DFT results

When a P_Hf center in monoclinic hafnium oxide (P21/c, monoclinic) (charge -1, atom: O with 1 P at 1.65 Å and 2 Hf at 2.12 to 2.24 Å, 1.6 Å from the defect) is calculated with PBEsol ΔSCF on r2SCAN geometries (remark: such values missed their lab check), the O 1s XPS chemical shift vs. the equivalent site in the defect-free crystal is 0.84 eV and the O 1s XPS chemical shift vs. the mean of all oxygen sites in the defect-free crystal is 0.60 eV.